1. orthorhombic diantimony triselenide in Pnma, As replacing Sb, substitutional on Wyckoff letter c (multiplicity 4), selenium coordination number 5, mean neighbour distance 2.84 Å: DD-RSH-CAM (remark: a charge may not be stable; a further charge may be stable) highest stable defect charge state 2 e, lowest stable charge state 0.00 e
2. clean Au(111), ordered monolayer of the phosphonic acid C4H11O3P (R-PO(OH)2 → RPO3* + H2, R = butyl), Γ = 4.58 molecules nm⁻², 1/cell: optB88-vdW on rev-vdW-DF2 geometries (remark: this kind of calculation missed its lab check; such changes were mostly too negative; noisy by about 0.05 eV; without the herringbone reconstruction) work function shift ΔΦ on coating 0.02 eV
3. Ga2O3 in the amorphous phase, O atom (bonded to 3 Ga; 3.14 Å from the defect) at interstitial H (charge +1; as a hydroxyl; nearest metals Ga at 2.4 Å, Ga at 2.5 Å, Ga at 3.0 Å, Ga at 3.1 Å and Ga at 3.2 Å): LAK on r2SCAN geometries (remark: such values missed their lab check; a learned potential made the glass) NQCC C_Q for ¹⁷O 5.78 MHz
4. α-cristobalite SiO2(101) slab bearing 4.9 single silanols (≡Si-OH) per square nanometer of surface, band of the symmetric Hf-N stretch of N bonded to two C and Hf (mixed with the rock of CH3 bonded to N; symmetric N-C stretch of CH3 bonded to N; one mode per cell) at the reacting site after the step Zn-O-H* + Hf(NMe2)4 → Zn-O-Hf(NMe2)3* + HNMe2 (earlier: ZnMe2 binds at O-H and loses Me as CH4, then H2O replaces the grafted group's Me with OH, releasing CH4), cell area 1.6 nm²: PBEsol (remark: the product may have lower forms) avg. bond length (stretching bonds) 2.035 Å